* H2 adsorbed on Ru(0001) precovered with 1.3 dmpd per nm², 1.59 nm² cell, dmpd: 2,4-dimethylpentadienyl: rev-vdW-DF2 minimum bond length from adsorbed-species hydrogen to surface ruthenium 1.71 Å, d(H–H) in the adsorbate 0.96 Å
* atomically adsorbed hydrogen on O-covered RuAl(100) (Al-terminated, initial O coverage 20.5 per nm²), 1.07 nm² cell: rev-vdW-DF2 (remark: the surface itself rearranges; an adsorbed state may be short-lived; the layer has a lower arrangement that the search missed; may include a further rebuilding of the surface) minimum bond length from adsorbed-species hydrogen to surface ruthenium 1.79 Å
* RuH(PF3)4 on the Ru/Si-terminated CsCl-type RuSi(110) surface: rev-vdW-DF2 (remark: some starts fell apart, so it may be short-lived) minimum bond length from adsorbed-species hydrogen to surface ruthenium 1.81 Å, maximum Ru-P bond length within the adsorbate 2.29 Å, maximum F-P bond length within the adsorbate 1.58 Å, d_Ru–H of the adsorbed species 1.82 Å
* SiH4 on clean RuO2(110), coverage 0.85 per nm², intact: rev-vdW-DF2 (remark: at best metastable, as a reacted form is lower in r2SCAN+rVV10) min. d(H–Ru), adsorbate H to surface Ru 1.74 Å